Relaxed structures from a DFT study of the reaction O-H* + SiCl4 → O-SiCl3* + HCl (first ligand exchange) on Ge(100)-(2×1), with one OH and one H on each dimer, and every OH on the same side of the row

They can include metastable forms and reference structures, such as a clean host or a free molecule. Learned potentials proposed many of the starting structures, and made any amorphous part.

A slab (Cl4Ge56H24O4Si), relaxed in r2SCAN+rVV10 with the first 32 atoms held:
89
Lattice="11.3135 0 0 0 11.3135 0 0 0 27.5" pbc="T T F"
H 3.679 0.85 6.012
H 9.329 0.845 6
H 4.81 1.982 6.005
H 10.466 1.981 6.005
H 0.845 3.673 6
H 6.507 3.678 6.011
H 1.98 4.81 6.005
H 7.639 4.811 6.005
H 3.673 6.502 6
H 9.335 6.507 6.012
H 4.809 7.637 6.005
H 10.467 7.639 6.005
H 0.85 9.335 6.012
H 6.502 9.33 6
H 1.982 10.467 6.005
H 7.637 10.466 6.005
Ge 2.828 0 6.94
Ge 8.485 0 6.94
Ge 0 2.828 6.94
Ge 5.657 2.828 6.94
Ge 2.828 5.657 6.94
Ge 8.485 5.657 6.94
Ge 0 8.485 6.94
Ge 5.657 8.485 6.94
Ge 1.414 1.414 8.354
Ge 7.071 1.414 8.354
Ge 4.243 4.243 8.354
Ge 9.899 4.243 8.354
Ge 1.414 7.071 8.354
Ge 7.071 7.071 8.354
Ge 4.243 9.899 8.354
Ge 9.899 9.899 8.354
Ge 11.293 0.025 9.763
Ge 2.805 2.844 9.763
Ge 8.51 2.821 9.76
Ge 0.013 5.624 9.757
Ge 5.639 5.68 9.764
Ge 2.861 8.472 9.755
Ge 8.46 8.507 9.762
Ge 5.664 11.289 9.761
Ge 4.23 1.405 11.104
Ge 7.086 4.259 11.1
Ge 9.883 7.051 11.084
Ge 1.443 9.921 11.084
Ge 9.902 1.427 11.25
Ge 7.058 9.898 11.249
Ge 1.398 4.225 11.25
Ge 4.248 7.08 11.251
Ge 5.698 2.795 12.427
Ge 0.057 8.438 12.383
Ge 2.799 0.03 12.522
Ge 8.47 5.681 12.513
Ge 8.47 0.02 12.679
Ge 11.293 2.832 12.747
Ge 2.828 5.642 12.665
Ge 5.648 8.5 12.733
Ge 9.998 9.801 13.842
Ge 4.332 4.153 13.899
Ge 7.003 1.483 14.037
Ge 1.353 7.109 13.985
Ge 4.167 9.994 14.042
Ge 1.468 1.393 14.13
Ge 9.795 4.315 14.054
Ge 7.106 7.021 14.094
Ge 9.097 7.993 15.184
Ge 0.562 10.651 15.16
Ge 5.149 0.524 15.315
Ge 3.435 2.361 15.279
Ge 7.935 3.351 15.313
Ge 6.127 5.093 15.258
Ge 10.817 6.164 15.28
Ge 2.35 8.92 15.277
H 11.19 5.86 16.738
H 2.639 8.563 16.737
H 5.535 0.161 16.754
H 8.268 2.988 16.76
O 8.994 8.943 16.752
O 3.3 3.216 16.85
O 5.539 5.517 16.891
H 10.103 10.155 16.916
O 10.951 10.709 16.902
H 4.845 4.892 17.152
Cl 11.207 2.561 17.391
H 2.887 2.634 17.507
H 8.609 8.502 17.517
Cl 2.066 0.363 17.632
Si 11.113 0.614 18.108
Cl 8.982 0.608 18.381
Cl 0.22 0.217 20.073

A slab (Cl4Ge56H24O4Si), relaxed in r2SCAN+rVV10 with the first 32 atoms held:
89
Lattice="11.3135 0 0 0 11.3135 0 0 0 27.5" pbc="T T F"
H 3.679 0.85 6.012
H 9.329 0.845 6
H 4.81 1.982 6.005
H 10.466 1.981 6.005
H 0.845 3.673 6
H 6.507 3.678 6.011
H 1.98 4.81 6.005
H 7.639 4.811 6.005
H 3.673 6.502 6
H 9.335 6.507 6.012
H 4.809 7.637 6.005
H 10.467 7.639 6.005
H 0.85 9.335 6.012
H 6.502 9.33 6
H 1.982 10.467 6.005
H 7.637 10.466 6.005
Ge 2.828 0 6.94
Ge 8.485 0 6.94
Ge 0 2.828 6.94
Ge 5.657 2.828 6.94
Ge 2.828 5.657 6.94
Ge 8.485 5.657 6.94
Ge 0 8.485 6.94
Ge 5.657 8.485 6.94
Ge 1.414 1.414 8.354
Ge 7.071 1.414 8.354
Ge 4.243 4.243 8.354
Ge 9.899 4.243 8.354
Ge 1.414 7.071 8.354
Ge 7.071 7.071 8.354
Ge 4.243 9.899 8.354
Ge 9.899 9.899 8.354
Ge 11.295 0.024 9.762
Ge 2.804 2.847 9.763
Ge 8.517 2.815 9.759
Ge 0.014 5.625 9.758
Ge 5.638 5.68 9.761
Ge 2.854 8.477 9.76
Ge 8.461 8.504 9.761
Ge 5.664 11.289 9.761
Ge 4.224 1.401 11.1
Ge 7.09 4.257 11.087
Ge 9.888 7.053 11.086
Ge 1.433 9.923 11.097
Ge 4.245 7.08 11.246
Ge 7.057 9.894 11.245
Ge 9.912 1.426 11.253
Ge 1.4 4.228 11.254
Ge 5.695 2.798 12.41
Ge 0.04 8.447 12.403
Ge 2.8 0.033 12.529
Ge 8.473 5.673 12.5
Ge 8.48 0.005 12.668
Ge 2.821 5.657 12.673
Ge 5.648 8.489 12.726
Ge 0.002 2.825 12.755
Ge 4.34 4.163 13.889
Ge 9.992 9.808 13.874
Ge 7.015 1.481 14.001
Ge 9.814 4.319 14.039
Ge 1.354 7.135 14.003
Ge 4.156 9.973 14.032
Ge 7.118 7.014 14.077
Ge 1.464 1.364 14.154
Ge 3.466 2.349 15.248
Ge 6.144 5.09 15.247
Ge 9.073 7.997 15.208
Ge 5.167 0.507 15.269
Ge 7.948 3.342 15.282
Ge 10.806 6.182 15.273
Ge 2.305 8.985 15.287
Ge 0.472 10.704 15.259
H 5.54 0.172 16.724
H 8.282 2.958 16.73
H 11.171 5.864 16.731
H 2.658 8.596 16.731
O 8.876 8.788 16.83
O 3.437 3.166 16.867
O 5.57 5.482 16.897
O 11.096 10.946 16.902
H 10.359 10.328 17.04
H 4.872 4.851 17.133
Cl 0.023 2.737 17.387
H 8.5 8.203 17.495
H 3.33 2.529 17.584
Cl 2.287 0.516 18.486
Si 0.694 1.694 18.984
Cl 10.548 0.614 19.856
Cl 1.388 3.042 20.335

A slab (Cl4Ge56H24O4Si), relaxed in r2SCAN+rVV10 with the first 32 atoms held:
89
Lattice="11.3135 0 0 0 11.3135 0 0 0 27.5" pbc="T T F"
H 3.679 0.85 6.012
H 9.329 0.845 6
H 4.81 1.982 6.005
H 10.466 1.981 6.005
H 0.845 3.673 6
H 6.507 3.678 6.011
H 1.98 4.81 6.005
H 7.639 4.811 6.005
H 3.673 6.502 6
H 9.335 6.507 6.012
H 4.809 7.637 6.005
H 10.467 7.639 6.005
H 0.85 9.335 6.012
H 6.502 9.33 6
H 1.982 10.467 6.005
H 7.637 10.466 6.005
Ge 2.828 0 6.94
Ge 8.485 0 6.94
Ge 0 2.828 6.94
Ge 5.657 2.828 6.94
Ge 2.828 5.657 6.94
Ge 8.485 5.657 6.94
Ge 0 8.485 6.94
Ge 5.657 8.485 6.94
Ge 1.414 1.414 8.354
Ge 7.071 1.414 8.354
Ge 4.243 4.243 8.354
Ge 9.899 4.243 8.354
Ge 1.414 7.071 8.354
Ge 7.071 7.071 8.354
Ge 4.243 9.899 8.354
Ge 9.899 9.899 8.354
Ge 11.295 0.023 9.761
Ge 2.805 2.848 9.761
Ge 8.512 2.815 9.758
Ge 0.014 5.626 9.757
Ge 5.639 5.679 9.76
Ge 2.855 8.472 9.758
Ge 8.464 8.504 9.759
Ge 5.667 11.29 9.759
Ge 4.229 1.406 11.097
Ge 7.087 4.255 11.091
Ge 9.889 7.058 11.082
Ge 1.431 9.915 11.09
Ge 9.907 1.425 11.25
Ge 1.4 4.227 11.25
Ge 4.248 7.077 11.245
Ge 7.064 9.895 11.242
Ge 5.69 2.803 12.421
Ge 0.035 8.452 12.406
Ge 2.811 0.022 12.506
Ge 8.48 5.671 12.493
Ge 8.482 0.006 12.676
Ge 11.308 2.824 12.743
Ge 2.823 5.65 12.67
Ge 5.656 8.489 12.713
Ge 4.328 4.158 13.912
Ge 9.997 9.813 13.892
Ge 7.013 1.484 14.008
Ge 9.817 4.32 14.038
Ge 1.354 7.129 13.991
Ge 4.175 9.975 14.018
Ge 1.463 1.348 14.112
Ge 7.125 7.017 14.061
Ge 3.427 2.331 15.24
Ge 6.144 5.105 15.236
Ge 9.073 7.995 15.209
Ge 0.511 10.691 15.249
Ge 5.161 0.511 15.275
Ge 7.942 3.357 15.278
Ge 10.81 6.184 15.272
Ge 2.333 8.97 15.263
H 5.52 0.178 16.732
H 8.249 3.011 16.739
H 11.173 5.882 16.734
H 2.67 8.6 16.715
O 8.87 8.77 16.836
O 3.268 3.09 16.872
O 5.615 5.532 16.896
O 11.249 10.932 16.934
H 10.506 10.331 17.102
H 4.925 4.918 17.184
Cl 11.263 2.79 17.369
H 2.717 2.578 17.475
H 8.452 8.19 17.482
Cl 8.907 0.793 18.688
Si 10.559 1.899 19.054
Cl 0.702 0.785 19.899
Cl 10.045 3.376 20.347

A slab (Cl4Ge56H24O4Si), relaxed in r2SCAN+rVV10 with the first 32 atoms held:
89
Lattice="11.3135 0 0 0 11.3135 0 0 0 27.5" pbc="T T F"
H 3.678 0.85 6.012
H 9.329 0.845 6
H 4.81 1.982 6.005
H 10.466 1.981 6.005
H 0.845 3.673 6
H 6.507 3.678 6.011
H 1.98 4.81 6.005
H 7.639 4.81 6.005
H 3.673 6.502 6
H 9.335 6.507 6.012
H 4.809 7.638 6.005
H 10.467 7.639 6.005
H 0.85 9.335 6.012
H 6.502 9.33 6
H 1.982 10.467 6.005
H 7.637 10.466 6.005
Ge 2.828 0 6.94
Ge 8.485 0 6.94
Ge 0 2.828 6.94
Ge 5.657 2.828 6.94
Ge 2.828 5.657 6.94
Ge 8.485 5.657 6.94
Ge 0 8.485 6.94
Ge 5.657 8.485 6.94
Ge 1.414 1.414 8.354
Ge 7.071 1.414 8.354
Ge 4.243 4.243 8.354
Ge 9.899 4.243 8.354
Ge 1.414 7.071 8.354
Ge 7.071 7.071 8.354
Ge 4.243 9.899 8.354
Ge 9.899 9.899 8.354
Ge 11.295 0.024 9.761
Ge 2.804 2.847 9.762
Ge 8.516 2.815 9.759
Ge 0.014 5.625 9.758
Ge 5.638 5.68 9.76
Ge 2.855 8.476 9.76
Ge 8.462 8.504 9.761
Ge 5.665 11.289 9.761
Ge 4.224 1.401 11.098
Ge 7.09 4.257 11.087
Ge 9.889 7.055 11.086
Ge 1.433 9.923 11.095
Ge 4.246 7.079 11.245
Ge 7.059 9.893 11.245
Ge 9.912 1.426 11.253
Ge 1.4 4.228 11.253
Ge 5.694 2.799 12.409
Ge 0.039 8.449 12.404
Ge 2.802 0.031 12.524
Ge 8.473 5.673 12.499
Ge 8.482 0.004 12.67
Ge 2.821 5.656 12.672
Ge 5.649 8.489 12.724
Ge 0.001 2.824 12.753
Ge 4.338 4.161 13.89
Ge 9.995 9.811 13.88
Ge 7.015 1.482 13.998
Ge 9.814 4.319 14.038
Ge 1.354 7.134 13.999
Ge 4.159 9.973 14.028
Ge 1.466 1.361 14.146
Ge 7.119 7.015 14.076
Ge 3.463 2.346 15.246
Ge 6.143 5.09 15.246
Ge 9.074 7.997 15.209
Ge 5.168 0.507 15.267
Ge 7.948 3.343 15.28
Ge 10.808 6.182 15.27
Ge 2.311 8.981 15.282
Ge 0.48 10.704 15.262
H 5.54 0.172 16.721
H 8.282 2.958 16.728
H 11.176 5.864 16.727
H 2.668 8.589 16.723
O 8.876 8.782 16.833
O 3.418 3.154 16.867
O 5.573 5.481 16.897
O 11.126 10.952 16.912
H 4.875 4.85 17.137
H 10.384 10.342 17.058
Cl 0.005 2.773 17.375
H 8.496 8.193 17.494
H 3.276 2.517 17.579
Cl 2.226 0.62 18.659
Si 0.588 1.779 19.038
Cl 10.408 0.679 19.826
Cl 1.16 3.162 20.408

A slab (Ge56H24O4), relaxed in r2SCAN+rVV10 with the first 32 atoms held:
84
Lattice="11.3135 0 0 0 11.3135 0 0 0 27.5" pbc="T T F"
H 3.678 0.85 6.012
H 9.329 0.845 6
H 4.81 1.982 6.005
H 10.466 1.981 6.005
H 0.845 3.673 6
H 6.507 3.678 6.011
H 1.98 4.81 6.005
H 7.639 4.81 6.005
H 3.673 6.502 6
H 9.335 6.507 6.012
H 4.809 7.638 6.005
H 10.467 7.639 6.005
H 0.85 9.335 6.012
H 6.502 9.33 6
H 1.982 10.467 6.005
H 7.637 10.466 6.005
Ge 2.828 0 6.94
Ge 8.485 0 6.94
Ge 0 2.828 6.94
Ge 5.657 2.828 6.94
Ge 2.828 5.657 6.94
Ge 8.485 5.657 6.94
Ge 0 8.485 6.94
Ge 5.657 8.485 6.94
Ge 1.414 1.414 8.354
Ge 7.071 1.414 8.354
Ge 4.243 4.243 8.354
Ge 9.899 4.243 8.354
Ge 1.414 7.071 8.354
Ge 7.071 7.071 8.354
Ge 4.243 9.899 8.354
Ge 9.899 9.899 8.354
Ge 11.294 0.023 9.761
Ge 2.805 2.848 9.76
Ge 8.512 2.816 9.759
Ge 0.012 5.63 9.759
Ge 5.638 5.679 9.761
Ge 2.855 8.472 9.76
Ge 8.463 8.504 9.761
Ge 5.669 11.287 9.76
Ge 4.23 1.403 11.094
Ge 7.086 4.257 11.092
Ge 9.885 7.056 11.091
Ge 1.426 9.912 11.093
Ge 9.907 1.425 11.248
Ge 1.403 4.234 11.248
Ge 4.249 7.078 11.25
Ge 7.063 9.892 11.25
Ge 5.691 2.799 12.418
Ge 0.029 8.451 12.417
Ge 2.809 0.019 12.503
Ge 8.468 5.675 12.503
Ge 8.485 0.005 12.677
Ge 11.308 2.833 12.734
Ge 2.823 5.656 12.678
Ge 5.66 8.481 12.73
Ge 4.341 4.164 13.908
Ge 9.977 9.801 13.905
Ge 7.018 1.485 14.006
Ge 9.818 4.325 14.032
Ge 1.342 7.124 14.004
Ge 4.167 9.974 14.019
Ge 1.466 1.362 14.098
Ge 7.13 7.013 14.094
Ge 3.439 2.331 15.225
Ge 0.496 10.701 15.224
Ge 5.164 0.508 15.267
Ge 7.962 3.342 15.286
Ge 6.15 5.089 15.265
Ge 10.799 6.181 15.286
Ge 9.054 7.995 15.266
Ge 2.319 8.977 15.266
H 5.52 0.168 16.724
H 8.316 2.958 16.73
H 11.185 5.827 16.73
H 2.651 8.625 16.726
O 3.253 3.087 16.865
O 5.554 5.455 16.912
O 8.694 8.598 16.912
O 11.053 10.88 16.866
H 4.842 4.837 17.135
H 9.309 9.315 17.124
H 3.064 2.445 17.556
H 0.388 11.021 17.563

A slab (Cl3Ge56H23O4Si), relaxed in r2SCAN+rVV10 with the first 32 atoms held:
87
Lattice="11.3135 0 0 0 11.3135 0 0 0 27.5" pbc="T T F"
H 3.679 0.85 6.012
H 9.329 0.845 6
H 4.81 1.982 6.005
H 10.466 1.981 6.005
H 0.845 3.673 6
H 6.507 3.678 6.012
H 1.98 4.81 6.005
H 7.639 4.811 6.005
H 3.673 6.502 6
H 9.335 6.507 6.012
H 4.809 7.637 6.005
H 10.467 7.639 6.005
H 0.85 9.335 6.012
H 6.502 9.33 6
H 1.982 10.467 6.005
H 7.637 10.466 6.005
Ge 2.828 0 6.94
Ge 8.485 0 6.94
Ge 0 2.828 6.94
Ge 5.657 2.828 6.94
Ge 2.828 5.657 6.94
Ge 8.485 5.657 6.94
Ge 0 8.485 6.94
Ge 5.657 8.485 6.94
Ge 1.414 1.414 8.354
Ge 7.071 1.414 8.354
Ge 4.243 4.243 8.354
Ge 9.899 4.243 8.354
Ge 1.414 7.071 8.354
Ge 7.071 7.071 8.354
Ge 4.243 9.899 8.354
Ge 9.899 9.899 8.354
Ge 11.295 0.023 9.763
Ge 2.803 2.848 9.761
Ge 8.515 2.814 9.758
Ge 0.011 5.631 9.759
Ge 5.638 5.68 9.762
Ge 2.853 8.475 9.763
Ge 8.462 8.504 9.762
Ge 5.671 11.285 9.758
Ge 4.232 1.402 11.088
Ge 7.09 4.256 11.087
Ge 9.883 7.055 11.094
Ge 1.425 9.915 11.102
Ge 1.399 4.235 11.248
Ge 4.247 7.081 11.25
Ge 9.908 1.423 11.253
Ge 7.062 9.894 11.251
Ge 5.695 2.797 12.408
Ge 0.024 8.451 12.425
Ge 2.817 0.024 12.506
Ge 8.469 5.668 12.504
Ge 8.48 0.009 12.683
Ge 11.304 2.837 12.739
Ge 2.82 5.657 12.673
Ge 5.658 8.485 12.732
Ge 4.344 4.164 13.884
Ge 9.961 9.795 13.919
Ge 7.008 1.487 14.007
Ge 9.811 4.32 14.046
Ge 1.341 7.121 14.007
Ge 4.171 9.981 14.029
Ge 1.486 1.386 14.097
Ge 7.124 7.007 14.085
Ge 3.456 2.356 15.24
Ge 0.525 10.703 15.169
Ge 5.162 0.515 15.283
Ge 7.944 3.346 15.291
Ge 6.134 5.092 15.26
Ge 10.802 6.175 15.294
Ge 9.041 7.974 15.271
Ge 2.328 8.966 15.272
H 5.539 0.171 16.732
H 8.283 2.953 16.735
H 11.193 5.823 16.737
H 2.641 8.623 16.734
O 3.331 3.186 16.839
O 5.514 5.456 16.894
O 8.608 8.534 16.915
O 11.161 10.937 16.871
H 4.81 4.824 17.108
H 9.241 9.195 17.222
Cl 0.021 2.562 17.519
H 3.009 2.602 17.537
Si 0.302 0.61 18.037
Cl 2.307 0.378 18.42
Cl 10.57 0.201 19.714

A slab (Cl3Ge56H23O4Si), relaxed in r2SCAN+rVV10 with the first 32 atoms held:
87
Lattice="11.3135 0 0 0 11.3135 0 0 0 27.5" pbc="T T F"
H 3.679 0.85 6.012
H 9.329 0.845 6
H 4.81 1.982 6.005
H 10.466 1.981 6.005
H 0.845 3.673 6
H 6.507 3.678 6.012
H 1.98 4.81 6.005
H 7.639 4.811 6.005
H 3.673 6.502 6
H 9.335 6.507 6.012
H 4.809 7.637 6.005
H 10.467 7.639 6.005
H 0.85 9.335 6.012
H 6.502 9.33 6
H 1.982 10.467 6.005
H 7.637 10.466 6.005
Ge 2.828 0 6.94
Ge 8.485 0 6.94
Ge 0 2.828 6.94
Ge 5.657 2.828 6.94
Ge 2.828 5.657 6.94
Ge 8.485 5.657 6.94
Ge 0 8.485 6.94
Ge 5.657 8.485 6.94
Ge 1.414 1.414 8.354
Ge 7.071 1.414 8.354
Ge 4.243 4.243 8.354
Ge 9.899 4.243 8.354
Ge 1.414 7.071 8.354
Ge 7.071 7.071 8.354
Ge 4.243 9.899 8.354
Ge 9.899 9.899 8.354
Ge 11.295 0.021 9.765
Ge 2.804 2.848 9.761
Ge 8.517 2.805 9.756
Ge 0.015 5.634 9.758
Ge 5.635 5.68 9.76
Ge 2.843 8.479 9.765
Ge 8.463 8.505 9.761
Ge 5.673 11.288 9.758
Ge 4.234 1.404 11.089
Ge 7.088 4.246 11.074
Ge 9.893 7.064 11.091
Ge 1.415 9.915 11.117
Ge 1.402 4.236 11.249
Ge 4.238 7.081 11.244
Ge 7.066 9.898 11.25
Ge 9.909 1.415 11.259
Ge 5.692 2.804 12.412
Ge 2.82 0.025 12.507
Ge 8.486 5.65 12.47
Ge 0.003 8.467 12.456
Ge 8.482 0.001 12.699
Ge 11.31 2.833 12.736
Ge 2.816 5.662 12.68
Ge 5.649 8.489 12.712
Ge 4.339 4.169 13.896
Ge 7.005 1.487 14.005
Ge 9.816 4.317 14.035
Ge 7.132 6.995 14.01
Ge 1.335 7.128 14.017
Ge 9.949 9.803 13.986
Ge 4.172 9.978 14.03
Ge 1.493 1.388 14.097
Ge 6.159 5.108 15.223
Ge 0.537 10.722 15.202
Ge 5.164 0.514 15.284
Ge 3.461 2.358 15.25
Ge 7.95 3.346 15.28
Ge 10.794 6.169 15.294
Ge 9.009 7.945 15.269
Ge 2.329 8.97 15.281
H 5.549 0.161 16.729
H 8.289 2.971 16.73
H 11.172 5.808 16.738
H 2.655 8.624 16.74
O 3.354 3.195 16.844
O 5.631 5.592 16.867
O 8.556 8.499 16.911
O 11.244 11.023 16.896
H 4.944 4.983 17.173
H 7.926 7.895 17.321
H 3.03 2.614 17.543
Cl 0.08 2.625 17.605
Si 0.377 0.663 18.083
Cl 2.39 0.435 18.45
Cl 10.671 0.225 19.766

A slab (Cl3Ge56H23O4Si), relaxed in r2SCAN+rVV10 with the first 32 atoms held:
87
Lattice="11.3135 0 0 0 11.3135 0 0 0 27.5" pbc="T T F"
H 3.679 0.85 6.012
H 9.329 0.845 6
H 4.81 1.982 6.005
H 10.466 1.981 6.005
H 0.845 3.673 6
H 6.507 3.678 6.011
H 1.98 4.81 6.005
H 7.639 4.811 6.005
H 3.673 6.502 6
H 9.335 6.507 6.012
H 4.809 7.637 6.005
H 10.467 7.639 6.005
H 0.85 9.335 6.012
H 6.502 9.33 6
H 1.982 10.467 6.005
H 7.637 10.466 6.005
Ge 2.828 0 6.94
Ge 8.485 0 6.94
Ge 0 2.828 6.94
Ge 5.657 2.828 6.94
Ge 2.828 5.657 6.94
Ge 8.485 5.657 6.94
Ge 0 8.485 6.94
Ge 5.657 8.485 6.94
Ge 1.414 1.414 8.354
Ge 7.071 1.414 8.354
Ge 4.243 4.243 8.354
Ge 9.899 4.243 8.354
Ge 1.414 7.071 8.354
Ge 7.071 7.071 8.354
Ge 4.243 9.899 8.354
Ge 9.899 9.899 8.354
Ge 11.293 0.02 9.765
Ge 2.806 2.849 9.76
Ge 8.509 2.799 9.758
Ge 0.024 5.636 9.756
Ge 5.635 5.677 9.759
Ge 2.838 8.472 9.764
Ge 8.465 8.51 9.758
Ge 5.676 11.299 9.76
Ge 4.244 1.422 11.095
Ge 7.073 4.233 11.08
Ge 9.909 7.078 11.082
Ge 1.405 9.903 11.114
Ge 1.406 4.233 11.248
Ge 4.234 7.072 11.24
Ge 7.081 9.914 11.245
Ge 9.9 1.407 11.261
Ge 8.514 5.633 12.422
Ge 2.838 0.004 12.471
Ge 5.665 2.83 12.464
Ge 11.296 8.487 12.487
Ge 8.486 0.004 12.734
Ge 11.308 2.822 12.721
Ge 2.818 5.651 12.691
Ge 5.659 8.498 12.67
Ge 7.157 6.999 13.909
Ge 1.492 1.349 14.032
Ge 6.997 1.499 14.03
Ge 4.303 4.177 13.996
Ge 9.823 4.313 14.019
Ge 1.333 7.12 14.005
Ge 4.197 9.973 14.003
Ge 9.943 9.812 14.072
Ge 6.196 5.176 15.186
Ge 2.373 8.941 15.249
Ge 0.613 10.701 15.214
Ge 5.151 0.511 15.288
Ge 3.389 2.299 15.268
Ge 7.936 3.386 15.267
Ge 10.795 6.162 15.284
Ge 8.977 7.896 15.268
H 5.506 0.137 16.734
H 8.24 3.101 16.739
H 11.168 5.791 16.728
H 2.699 8.621 16.713
O 5.911 5.884 16.823
O 3.082 2.876 16.938
O 8.403 8.262 16.923
O 0.368 11.028 16.993
H 7.688 7.657 17.165
Cl 8.741 0.242 17.328
H 2.203 2.63 17.254
H 5.388 5.303 17.386
Cl 11.063 2.594 17.492
Si 10.673 0.602 17.843
Cl 10.926 0.252 19.814

A slab (Cl3Ge56H23O4Si), relaxed in r2SCAN+rVV10 with the first 32 atoms held:
87
Lattice="11.3135 0 0 0 11.3135 0 0 0 27.5" pbc="T T F"
H 3.678 0.85 6.012
H 9.329 0.845 6
H 4.81 1.982 6.005
H 10.466 1.981 6.005
H 0.845 3.673 6
H 6.507 3.678 6.011
H 1.98 4.81 6.005
H 7.639 4.81 6.005
H 3.673 6.502 6
H 9.335 6.507 6.012
H 4.809 7.638 6.005
H 10.467 7.639 6.005
H 0.85 9.335 6.012
H 6.502 9.33 6
H 1.982 10.467 6.005
H 7.637 10.466 6.005
Ge 2.828 0 6.94
Ge 8.485 0 6.94
Ge 0 2.828 6.94
Ge 5.657 2.828 6.94
Ge 2.828 5.657 6.94
Ge 8.485 5.657 6.94
Ge 0 8.485 6.94
Ge 5.657 8.485 6.94
Ge 1.414 1.414 8.354
Ge 7.071 1.414 8.354
Ge 4.243 4.243 8.354
Ge 9.899 4.243 8.354
Ge 1.414 7.071 8.354
Ge 7.071 7.071 8.354
Ge 4.243 9.899 8.354
Ge 9.899 9.899 8.354
Ge 11.293 0.019 9.766
Ge 2.807 2.849 9.76
Ge 8.51 2.8 9.758
Ge 0.022 5.636 9.757
Ge 5.637 5.677 9.759
Ge 2.839 8.471 9.764
Ge 8.466 8.509 9.759
Ge 5.676 11.298 9.76
Ge 4.244 1.419 11.096
Ge 7.076 4.235 11.082
Ge 9.906 7.077 11.085
Ge 1.406 9.902 11.115
Ge 1.404 4.233 11.248
Ge 4.236 7.072 11.24
Ge 7.081 9.912 11.246
Ge 9.9 1.407 11.261
Ge 8.51 5.637 12.434
Ge 2.836 0.006 12.476
Ge 5.671 2.825 12.46
Ge 11.3 8.484 12.486
Ge 8.488 0.002 12.736
Ge 11.306 2.823 12.722
Ge 2.819 5.65 12.689
Ge 5.659 8.495 12.675
Ge 7.151 7 13.932
Ge 1.491 1.352 14.041
Ge 7.001 1.498 14.034
Ge 4.306 4.173 13.985
Ge 9.82 4.312 14.025
Ge 1.334 7.117 14.006
Ge 4.199 9.974 14.007
Ge 9.946 9.808 14.068
Ge 6.184 5.166 15.195
Ge 0.612 10.696 15.219
Ge 5.151 0.512 15.292
Ge 3.394 2.307 15.268
Ge 7.934 3.386 15.277
Ge 10.798 6.159 15.289
Ge 8.986 7.901 15.276
Ge 2.375 8.938 15.252
H 5.502 0.146 16.741
H 11.164 5.798 16.736
H 2.693 8.623 16.719
H 8.234 3.107 16.751
O 5.859 5.835 16.838
O 3.116 2.921 16.932
O 8.45 8.285 16.94
O 0.357 11.007 17
H 7.749 7.678 17.215
Cl 8.738 0.262 17.316
H 2.29 2.597 17.311
H 5.322 5.237 17.372
Cl 11.092 2.584 17.479
Si 10.671 0.601 17.84
Cl 10.907 0.253 19.814

A slab (Cl3Ge56H23O4Si), relaxed in r2SCAN+rVV10 with the first 32 atoms held:
87
Lattice="11.3135 0 0 0 11.3135 0 0 0 27.5" pbc="T T F"
H 3.678 0.85 6.012
H 9.329 0.845 6
H 4.81 1.982 6.005
H 10.466 1.981 6.005
H 0.845 3.673 6
H 6.507 3.678 6.011
H 1.98 4.81 6.005
H 7.639 4.81 6.005
H 3.673 6.502 6
H 9.335 6.507 6.012
H 4.809 7.638 6.005
H 10.467 7.639 6.005
H 0.85 9.335 6.012
H 6.502 9.33 6
H 1.982 10.467 6.005
H 7.637 10.466 6.005
Ge 2.828 0 6.94
Ge 8.485 0 6.94
Ge 0 2.828 6.94
Ge 5.657 2.828 6.94
Ge 2.828 5.657 6.94
Ge 8.485 5.657 6.94
Ge 0 8.485 6.94
Ge 5.657 8.485 6.94
Ge 1.414 1.414 8.354
Ge 7.071 1.414 8.354
Ge 4.243 4.243 8.354
Ge 9.899 4.243 8.354
Ge 1.414 7.071 8.354
Ge 7.071 7.071 8.354
Ge 4.243 9.899 8.354
Ge 9.899 9.899 8.354
Ge 11.294 0.02 9.763
Ge 2.805 2.848 9.757
Ge 8.512 2.808 9.76
Ge 0.01 5.638 9.761
Ge 5.638 5.678 9.759
Ge 2.848 8.472 9.763
Ge 8.465 8.507 9.761
Ge 5.679 11.287 9.757
Ge 4.241 1.407 11.08
Ge 7.086 4.251 11.085
Ge 9.889 7.071 11.101
Ge 1.414 9.907 11.106
Ge 1.397 4.232 11.241
Ge 4.248 7.079 11.243
Ge 9.901 1.409 11.256
Ge 7.079 9.903 11.253
Ge 5.688 2.802 12.42
Ge 2.831 0.014 12.478
Ge 8.475 5.665 12.484
Ge 0.004 8.476 12.466
Ge 8.488 0.003 12.723
Ge 11.299 2.827 12.722
Ge 2.819 5.65 12.662
Ge 5.672 8.487 12.706
Ge 4.325 4.163 13.901
Ge 7.005 1.5 14.025
Ge 9.808 4.31 14.027
Ge 1.349 7.113 13.995
Ge 9.962 9.809 14.026
Ge 4.194 9.979 14.001
Ge 1.486 1.363 14.051
Ge 7.137 7.016 14.05
Ge 3.41 2.34 15.228
Ge 6.123 5.129 15.23
Ge 2.377 8.937 15.245
Ge 0.613 10.69 15.2
Ge 5.145 0.524 15.276
Ge 7.921 3.389 15.281
Ge 10.825 6.139 15.28
Ge 9.065 7.908 15.299
H 5.497 0.169 16.73
H 8.239 3.076 16.745
H 11.201 5.788 16.726
H 2.693 8.619 16.712
O 3.178 3.078 16.856
O 5.543 5.55 16.869
O 8.768 8.216 17.033
O 0.318 10.961 16.986
H 4.851 4.932 17.143
H 8.487 9.123 17.203
Cl 8.714 0.278 17.375
H 2.489 2.648 17.374
Cl 11.11 2.551 17.483
Si 10.688 0.581 17.853
Cl 10.937 0.217 19.82
